silicon at the Σ3 (110) twist boundary in body-centered cubic molybdenum, one solute atom per 0.84 nm²
functional: DFT (r2SCAN)
remark: not checked against measurements
free-surface segregation energy from a substitutional site in bulk Mo (negative if bound) (solute at its most stable site on either fracture surface): -1.15 eV